First-principles data

An O atom (bonded to 2 In and 2 Zn; 3.53 Å from the defect) at interstitial H (charge +1; as a hydroxyl; nearest metals Zn at 2.5 Å, In at 2.8 Å, In at 2.8 Å, Ga at 3.0 Å and In at 3.1 Å) in amorphous InGaZnO4 (cooled at 270 K/ps) was studied in r²SCAN (remark: not checked against measurements; a learned potential made the glass; without the cell's charged background, about 0.2 eV higher per unit of positive charge; with the core hole its sign may differ), where its initial-state O 1s binding-energy shift (relative to its element's mean in the defect-free film) equals -0.14 eV and its initial-state O 1s binding-energy shift (relative to the same atom without the defect) equals 0.39 eV.